Relaxed structures from a DFT study of S on Ge's site at the perfect screw dislocation in Ge (Fd-3m)

They can include metastable forms and reference structures, such as a clean host or a free molecule. Learned potentials proposed many of the starting structures, and made any amorphous part.

The defect in the dipole's cell (Ge575S), relaxed in r2SCAN:
576
Lattice="21.2816 -19.7002 2.0054 20.7081 19.7002 -2.014 0 0 16.0607" pbc="T T T"
Ge 30.174 10.255 -0.991
Ge 27.841 9.477 -0.757
Ge 13.862 6.913 -0.666
Ge 13.859 9.376 -0.729
Ge 25.528 6.191 -0.557
Ge 16.18 10.211 -0.58
Ge 23.175 10.282 -0.558
Ge 25.482 13.587 -0.594
Ge 18.556 6.138 -0.491
Ge 20.871 6.98 -0.477
Ge 20.856 9.44 -0.516
Ge 16.165 12.673 -0.538
Ge 23.162 12.744 -0.501
Ge 18.483 13.508 -0.457
Ge 18.592 3.68 -0.35
Ge 18.437 15.967 -0.303
Ge 20.753 16.82 -0.291
Ge 16.453 0.381 -0.043
Ge 40.777 0.391 0.037
Ge 20.705 19.276 -0.032
Ge 5.834 0.466 0.091
Ge 30.082 0.523 0.291
Ge 14.121 -2.937 0.366
Ge 28.026 -2.856 0.432
Ge 5.713 2.915 0.373
Ge 36.07 3.622 0.422
Ge 33.756 2.756 0.548
Ge 8.047 3.665 0.624
Ge 11.827 -6.293 0.75
Ge 11.84 -3.874 0.667
Ge 8.044 6.144 0.72
Ge 30.402 -7.084 0.815
Ge 31.356 6.973 0.895
Ge 10.351 9.412 0.983
Ge 31.361 9.435 0.963
Ge 9.473 -6.985 1.092
Ge 10.36 6.947 1.077
Ge 32.681 -6.232 1.173
Ge 29.01 6.259 1.234
Ge 12.675 10.224 1.225
Ge 32.196 -3.809 1.33
Ge 29.012 3.833 1.321
Ge 26.677 10.289 1.298
Ge 7.058 -2.777 1.445
Ge 12.756 2.798 1.395
Ge 15.049 6.113 1.389
Ge 17.357 9.405 1.443
Ge 24.351 9.468 1.431
Ge 26.672 12.757 1.359
Ge 15.073 3.649 1.541
Ge 22.047 6.165 1.537
Ge 17.371 6.945 1.488
Ge 24.363 7.007 1.462
Ge 19.675 10.244 1.49
Ge 19.658 12.703 1.54
Ge 14.988 13.502 1.455
Ge 21.973 13.544 1.53
Ge 4.741 -3.645 1.576
Ge 26.725 2.908 1.583
Ge 34.71 -2.987 1.719
Ge 10.754 -0.566 1.67
Ge 19.769 2.856 1.693
Ge 22.077 3.705 1.671
Ge 21.933 16.002 1.68
Ge 26.663 0.444 1.897
Ge 17.549 -0.452 2.025
Ge 34.874 -0.519 1.971
Ge 24.402 -0.408 1.975
Ge 37.23 0.343 2.037
Ge 2.283 0.436 2.001
Ge 12.973 0.37 1.956
Ge 19.852 0.402 1.969
Ge 6.971 -0.344 2.12
Ge 20.026 -16.851 2.294
Ge 22.335 -15.996 2.306
Ge 22.262 -3.7 2.277
Ge 29.581 -3.72 2.294
Ge 17.605 -2.909 2.264
Ge 24.579 -2.857 2.305
Ge 22.315 -13.536 2.434
Ge 19.96 -7.001 2.426
Ge 22.276 -6.158 2.426
Ge 15.295 -3.754 2.375
Ge 37.232 2.809 2.384
Ge 4.545 3.741 2.386
Ge 17.657 -12.767 2.483
Ge 24.63 -12.698 2.502
Ge 17.651 -10.304 2.529
Ge 24.629 -10.237 2.527
Ge 19.969 -9.462 2.477
Ge 15.304 -6.21 2.518
Ge 15.336 -13.607 2.583
Ge 26.933 -6.943 2.574
Ge 10.624 -2.891 2.613
Ge 12.988 -9.494 2.742
Ge 26.945 -9.397 2.657
Ge 12.99 -7.043 2.743
Ge 29.26 -6.145 2.728
Ge 32.563 3.646 2.69
Ge 9.201 3.005 2.757
Ge 32.552 6.115 2.821
Ge 30.164 0.53 2.978
Ge 9.102 0.595 3.046
Ge 30.177 10.266 3.029
Ge 33.948 -7.009 3.202
Ge 8.297 -6.13 3.171
Ge 30.23 2.958 3.239
Ge 11.55 6.113 3.155
Ge 8.313 -3.656 3.288
Ge 11.554 3.642 3.305
Ge 27.854 7.013 3.298
Ge 13.854 9.416 3.281
Ge 27.847 9.476 3.283
Ge 13.869 6.945 3.351
Ge 16.182 10.223 3.432
Ge 25.478 13.577 3.406
Ge 18.548 6.131 3.52
Ge 25.533 6.191 3.465
Ge 20.866 6.975 3.532
Ge 20.852 9.435 3.494
Ge 23.171 10.275 3.453
Ge 16.169 12.684 3.471
Ge 23.159 12.736 3.508
Ge 36.185 -3.735 3.604
Ge 3.532 -2.839 3.643
Ge 16.267 2.82 3.607
Ge 25.558 3.73 3.585
Ge 18.486 13.519 3.557
Ge 38.527 -2.906 3.712
Ge 23.25 2.887 3.698
Ge 18.58 3.671 3.659
Ge 18.438 15.98 3.701
Ge 20.753 16.826 3.721
Ge 28.018 -0.391 3.821
S 31.972 -2.551 3.969
Ge 3.375 -0.394 3.996
Ge 21.022 -0.423 4.004
Ge 38.513 -0.448 3.973
Ge 16.313 0.373 3.976
Ge 23.309 0.431 3.969
Ge 40.822 0.401 4.012
Ge 20.688 19.281 4.007
Ge 13.993 -0.49 4.09
Ge 5.635 0.458 4.07
Ge 34.003 0.468 4.12
Ge 23.521 -16.809 4.282
Ge 18.845 -16.041 4.335
Ge 18.78 -3.729 4.286
Ge 25.916 -3.648 4.308
Ge 21.092 -2.879 4.251
Ge 28.341 -2.844 4.289
Ge 18.796 -6.187 4.426
Ge 14.115 -2.938 4.379
Ge 5.714 2.922 4.388
Ge 18.829 -13.574 4.469
Ge 25.813 -13.5 4.512
Ge 21.148 -12.727 4.451
Ge 21.144 -10.262 4.486
Ge 23.466 -9.42 4.519
Ge 16.481 -7.026 4.511
Ge 23.464 -6.955 4.458
Ge 25.788 -6.108 4.54
Ge 36.095 3.686 4.462
Ge 14.172 -12.781 4.639
Ge 16.484 -9.485 4.552
Ge 11.779 -3.686 4.642
Ge 31.813 -0.381 4.637
Ge 33.78 2.877 4.626
Ge 28.135 -12.678 4.681
Ge 14.168 -10.326 4.699
Ge 28.139 -10.216 4.685
Ge 7.994 3.863 4.677
Ge 8.005 6.285 4.748
Ge 30.455 -6.941 4.825
Ge 11.781 -6.165 4.75
Ge 30.469 -9.413 4.929
Ge 31.364 6.952 4.9
Ge 10.366 9.447 4.995
Ge 31.359 9.419 4.972
Ge 9.466 -6.967 5.118
Ge 10.359 6.981 5.079
Ge 32.797 -6.17 5.179
Ge 29.052 6.142 5.254
Ge 12.686 10.256 5.254
Ge 26.658 10.313 5.308
Ge 7.067 -2.817 5.424
Ge 12.766 2.759 5.44
Ge 29.067 3.659 5.358
Ge 15.049 6.096 5.396
Ge 24.344 9.468 5.446
Ge 26.652 12.77 5.377
Ge 22.038 6.169 5.549
Ge 17.37 6.939 5.502
Ge 24.354 7.007 5.474
Ge 17.358 9.403 5.454
Ge 19.678 10.242 5.502
Ge 15.018 13.5 5.485
Ge 21.982 13.548 5.543
Ge 4.746 -3.663 5.574
Ge 33.011 -3.743 5.594
Ge 26.74 2.892 5.587
Ge 15.081 3.627 5.557
Ge 19.665 12.704 5.552
Ge 35.266 -2.879 5.73
Ge 9.07 0.55 5.686
Ge 19.76 2.859 5.701
Ge 22.069 3.709 5.678
Ge 21.944 16.008 5.69
Ge 26.874 0.435 5.857
Ge 17.543 -0.455 5.986
Ge 6.854 -0.389 5.983
Ge 24.546 -0.401 5.972
Ge 35.221 -0.417 6.014
Ge 19.828 0.402 5.95
Ge 12.855 0.324 6.119
Ge 2.283 0.435 6.066
Ge 37.475 0.41 6.063
Ge 20.044 -16.843 6.299
Ge 22.352 -15.995 6.313
Ge 22.318 -3.688 6.266
Ge 17.595 -2.91 6.264
Ge 24.664 -2.851 6.271
Ge 22.331 -13.533 6.445
Ge 19.972 -6.986 6.442
Ge 22.291 -6.145 6.44
Ge 15.289 -3.76 6.39
Ge 37.298 2.85 6.395
Ge 4.542 3.739 6.397
Ge 17.674 -12.737 6.503
Ge 24.647 -12.69 6.516
Ge 17.663 -10.281 6.545
Ge 24.641 -10.229 6.542
Ge 19.981 -9.444 6.494
Ge 15.303 -6.217 6.523
Ge 15.358 -13.563 6.613
Ge 26.965 -6.942 6.592
Ge 29.337 -3.652 6.583
Ge 9.202 2.875 6.621
Ge 12.982 -9.493 6.725
Ge 26.968 -9.409 6.67
Ge 12.98 -7.033 6.706
Ge 29.294 -6.121 6.784
Ge 10.622 -3.021 6.777
Ge 32.523 3.661 6.756
Ge 32.532 6.131 6.856
Ge 30.173 10.253 7.036
Ge 10.725 -0.612 7.057
Ge 8.274 -6.126 7.196
Ge 31.771 -0.574 7.197
Ge 11.529 6.113 7.157
Ge 33.962 -6.97 7.26
Ge 8.268 -3.657 7.337
Ge 11.514 3.638 7.283
Ge 27.841 7.026 7.257
Ge 13.865 9.382 7.281
Ge 27.839 9.478 7.264
Ge 31.617 -2.99 7.389
Ge 30.208 2.895 7.411
Ge 13.864 6.918 7.351
Ge 16.187 10.208 7.449
Ge 25.478 13.587 7.436
Ge 18.555 6.14 7.537
Ge 25.532 6.181 7.464
Ge 20.853 9.443 7.514
Ge 23.172 10.283 7.471
Ge 16.182 12.667 7.495
Ge 23.156 12.746 7.531
Ge 3.553 -2.843 7.648
Ge 16.285 2.828 7.631
Ge 25.554 3.719 7.591
Ge 20.871 6.981 7.551
Ge 18.498 13.508 7.576
Ge 36.359 -3.749 7.708
Ge 23.243 2.883 7.697
Ge 18.592 3.681 7.677
Ge 38.637 -2.896 7.783
Ge 18.502 15.965 7.751
Ge 20.796 16.822 7.754
Ge 23.298 0.423 7.924
Ge 3.514 -0.395 8.018
Ge 20.994 -0.423 7.984
Ge 27.871 -0.388 8.012
Ge 16.451 0.381 7.983
Ge 33.911 0.365 7.997
Ge 20.724 19.278 8.004
Ge 14.193 -0.476 8.068
Ge 38.556 -0.441 8.051
Ge 40.831 0.414 8.063
Ge 5.833 0.468 8.118
Ge 21.1 -2.878 8.236
Ge 23.515 -16.806 8.307
Ge 18.891 -16.004 8.348
Ge 18.783 -3.723 8.282
Ge 18.788 -6.182 8.437
Ge 25.774 -3.663 8.383
Ge 14.118 -2.939 8.392
Ge 30.052 0.594 8.412
Ge 5.714 2.916 8.401
Ge 18.853 -13.549 8.481
Ge 25.813 -13.502 8.536
Ge 21.166 -12.712 8.462
Ge 21.153 -10.255 8.499
Ge 23.469 -9.416 8.533
Ge 16.472 -7.024 8.527
Ge 23.461 -6.958 8.473
Ge 28.096 -2.822 8.49
Ge 36.091 3.648 8.463
Ge 16.48 -9.482 8.568
Ge 25.781 -6.123 8.555
Ge 33.776 2.796 8.608
Ge 14.158 -12.761 8.662
Ge 28.126 -12.665 8.748
Ge 14.152 -10.295 8.714
Ge 28.13 -10.21 8.733
Ge 11.836 -3.875 8.695
Ge 8.047 3.665 8.651
Ge 8.046 6.144 8.748
Ge 11.826 -6.294 8.778
Ge 30.468 -6.968 8.868
Ge 31.354 6.983 8.93
Ge 30.466 -9.436 8.956
Ge 10.358 9.413 9.015
Ge 31.361 9.442 8.995
Ge 9.471 -6.986 9.12
Ge 10.361 6.946 9.103
Ge 32.781 -6.164 9.254
Ge 28.991 3.876 9.349
Ge 28.999 6.293 9.261
Ge 12.694 10.184 9.254
Ge 26.677 10.287 9.325
Ge 32.802 -3.69 9.447
Ge 12.755 2.795 9.419
Ge 15.048 6.113 9.412
Ge 26.67 12.756 9.388
Ge 7.049 -2.779 9.478
Ge 17.37 6.943 9.519
Ge 24.364 7.002 9.484
Ge 17.355 9.404 9.478
Ge 24.351 9.465 9.457
Ge 19.674 10.242 9.525
Ge 15.007 13.479 9.493
Ge 4.729 -3.646 9.611
Ge 26.715 2.92 9.612
Ge 15.072 3.648 9.566
Ge 22.047 6.162 9.563
Ge 19.654 12.701 9.583
Ge 21.97 13.542 9.569
Ge 35.129 -2.925 9.684
Ge 10.753 -0.568 9.7
Ge 19.769 2.856 9.719
Ge 22.078 3.701 9.693
Ge 21.93 15.998 9.741
Ge 26.633 0.455 9.918
Ge 17.549 -0.451 10.05
Ge 35.034 -0.477 9.993
Ge 24.376 -0.398 10
Ge 2.295 0.437 10.035
Ge 12.974 0.367 9.983
Ge 19.852 0.401 9.991
Ge 37.339 0.387 10.068
Ge 6.964 -0.346 10.151
Ge 20.053 -16.831 10.323
Ge 22.356 -15.98 10.336
Ge 22.239 -3.7 10.292
Ge 17.61 -2.908 10.28
Ge 24.54 -2.847 10.313
Ge 15.298 -3.753 10.397
Ge 37.269 2.835 10.415
Ge 4.546 3.735 10.417
Ge 22.328 -13.523 10.464
Ge 17.668 -12.755 10.515
Ge 24.642 -12.685 10.533
Ge 19.971 -9.457 10.505
Ge 19.958 -6.998 10.453
Ge 15.305 -6.208 10.546
Ge 22.272 -6.157 10.451
Ge 15.347 -13.589 10.617
Ge 17.654 -10.295 10.558
Ge 24.638 -10.224 10.559
Ge 26.954 -6.922 10.615
Ge 29.313 -3.649 10.643
Ge 10.623 -2.893 10.642
Ge 26.954 -9.381 10.693
Ge 32.55 3.658 10.732
Ge 12.989 -9.489 10.773
Ge 12.991 -7.04 10.772
Ge 29.291 -6.125 10.803
Ge 9.197 2.998 10.785
Ge 32.549 6.125 10.857
Ge 30.075 0.624 11.005
Ge 9.097 0.59 11.075
Ge 30.176 10.271 11.06
Ge 8.296 -6.13 11.2
Ge 11.55 6.098 11.18
Ge 33.982 -7.066 11.251
Ge 8.31 -3.656 11.317
Ge 30.195 3.029 11.279
Ge 11.553 3.63 11.33
Ge 27.846 7.025 11.333
Ge 13.857 9.389 11.319
Ge 27.845 9.484 11.316
Ge 31.6 -2.879 11.409
Ge 13.87 6.924 11.383
Ge 25.479 13.572 11.439
Ge 25.527 6.199 11.494
Ge 20.853 9.431 11.526
Ge 16.178 10.213 11.472
Ge 23.172 10.27 11.484
Ge 16.156 12.675 11.523
Ge 23.159 12.731 11.542
Ge 16.266 2.822 11.636
Ge 25.547 3.74 11.616
Ge 18.548 6.129 11.551
Ge 20.867 6.97 11.562
Ge 18.471 13.514 11.602
Ge 36.281 -3.765 11.682
Ge 3.528 -2.844 11.692
Ge 23.242 2.891 11.728
Ge 18.582 3.668 11.689
Ge 38.584 -2.914 11.77
Ge 18.398 15.971 11.789
Ge 20.724 16.817 11.787
Ge 27.945 -0.335 11.88
Ge 38.546 -0.456 12.017
Ge 3.372 -0.399 12.036
Ge 21.01 -0.42 12.034
Ge 16.315 0.373 12.005
Ge 23.294 0.437 12.002
Ge 13.995 -0.489 12.119
Ge 33.97 0.378 12.095
Ge 40.842 0.4 12.052
Ge 5.631 0.45 12.106
Ge 20.675 19.272 12.056
Ge 23.525 -16.811 12.315
Ge 18.765 -3.729 12.31
Ge 21.069 -2.877 12.271
Ge 31.746 -0.553 12.341
Ge 18.873 -16.021 12.367
Ge 25.714 -3.651 12.384
Ge 14.121 -2.938 12.406
Ge 5.708 2.912 12.421
Ge 18.839 -13.563 12.5
Ge 25.808 -13.509 12.543
Ge 21.154 -12.721 12.482
Ge 21.141 -10.261 12.516
Ge 23.458 -9.422 12.549
Ge 16.478 -7.026 12.541
Ge 23.447 -6.961 12.486
Ge 18.792 -6.187 12.454
Ge 28.015 -2.784 12.457
Ge 36.073 3.651 12.484
Ge 16.484 -9.485 12.583
Ge 25.762 -6.117 12.571
Ge 33.755 2.809 12.636
Ge 14.171 -12.778 12.672
Ge 28.128 -12.697 12.711
Ge 14.168 -10.324 12.731
Ge 28.125 -10.241 12.716
Ge 11.784 -3.686 12.67
Ge 7.988 3.847 12.707
Ge 11.782 -6.164 12.781
Ge 7.995 6.264 12.779
Ge 30.448 -6.999 12.882
Ge 31.359 6.96 12.932
Ge 30.452 -9.459 12.966
Ge 10.356 9.394 13.021
Ge 31.358 9.425 13.004
Ge 9.466 -6.963 13.148
Ge 10.354 6.941 13.106
Ge 32.799 -6.31 13.228
Ge 32.821 -3.894 13.307
Ge 29.044 6.16 13.293
Ge 12.674 10.196 13.298
Ge 26.66 10.312 13.345
Ge 29.046 3.683 13.405
Ge 15.048 6.093 13.435
Ge 26.656 12.768 13.411
Ge 7.071 -2.82 13.459
Ge 12.766 2.756 13.471
Ge 17.37 6.935 13.536
Ge 24.353 7.008 13.508
Ge 17.357 9.398 13.491
Ge 24.345 9.468 13.478
Ge 19.678 10.238 13.535
Ge 14.966 13.49 13.526
Ge 4.752 -3.667 13.614
Ge 26.716 2.922 13.632
Ge 15.082 3.624 13.591
Ge 22.038 6.168 13.582
Ge 19.662 12.7 13.588
Ge 21.98 13.544 13.576
Ge 35.08 -2.95 13.683
Ge 9.071 0.546 13.718
Ge 19.76 2.858 13.734
Ge 22.067 3.71 13.713
Ge 21.942 16.004 13.731
Ge 26.836 0.474 13.918
Ge 17.542 -0.454 14.02
Ge 35.17 -0.485 14.011
Ge 6.855 -0.392 14.017
Ge 24.516 -0.39 14.015
Ge 19.827 0.402 13.987
Ge 12.858 0.322 14.15
Ge 2.272 0.424 14.107
Ge 37.429 0.37 14.078
Ge 20.049 -16.846 14.333
Ge 22.353 -15.999 14.346
Ge 22.235 -3.692 14.314
Ge 17.595 -2.909 14.298
Ge 24.54 -2.841 14.341
Ge 15.289 -3.758 14.422
Ge 37.276 2.817 14.416
Ge 4.531 3.721 14.43
Ge 22.326 -13.54 14.476
Ge 17.662 -12.754 14.533
Ge 24.639 -12.702 14.547
Ge 19.97 -9.455 14.525
Ge 19.958 -6.996 14.473
Ge 22.272 -6.152 14.47
Ge 15.343 -13.589 14.642
Ge 17.653 -10.294 14.576
Ge 24.625 -10.244 14.571
Ge 26.935 -6.969 14.615
Ge 15.304 -6.216 14.555
Ge 29.194 -3.664 14.551
Ge 26.948 -9.434 14.697
Ge 12.981 -7.032 14.737
Ge 9.202 2.87 14.655
Ge 12.981 -9.492 14.757
Ge 29.249 -6.145 14.802
Ge 10.629 -3.022 14.807
Ge 32.511 3.643 14.766
Ge 32.527 6.118 14.877
Ge 31.713 -0.633 14.967
Ge 31.519 -3.048 15.146
Ge 10.728 -0.613 15.089
Ge 8.276 -6.126 15.228
Ge 11.528 6.104 15.193
Ge 33.942 -7.048 15.301
Ge 11.514 3.632 15.318
Ge 27.842 7.025 15.304
Ge 8.277 -3.657 15.368
Ge 30.207 2.864 15.426
Ge 25.547 3.734 15.639
Ge 3.552 -2.846 15.684
Ge 16.285 2.828 15.666
Ge 23.239 2.889 15.738
Ge 36.088 -3.763 15.772
Ge 38.451 -2.923 15.833
Ge 20.992 -0.422 16.026
Ge 27.861 -0.41 16.037
Ge 33.825 0.312 15.957
Ge 23.294 0.431 15.975
Ge 14.194 -0.474 16.102
Ge 38.482 -0.467 16.091
Ge 3.514 -0.398 16.053
Ge 23.505 -16.819 16.342
Ge 18.767 -3.725 16.33
Ge 21.076 -2.877 16.297
Ge 18.871 -16.026 16.375
Ge 25.717 -3.683 16.393
Ge 18.84 -13.568 16.511
Ge 21.153 -12.726 16.492
Ge 21.141 -10.268 16.529
Ge 23.441 -6.972 16.5
Ge 18.785 -6.185 16.472
Ge 25.796 -13.525 16.567
Ge 16.476 -9.488 16.6
Ge 23.457 -9.43 16.563
Ge 16.469 -7.028 16.56
Ge 25.757 -6.14 16.578
Ge 14.151 -12.772 16.69
Ge 14.149 -10.303 16.744
Ge 28.106 -12.699 16.777
Ge 28.096 -10.256 16.757
Ge 30.431 -9.52 16.97
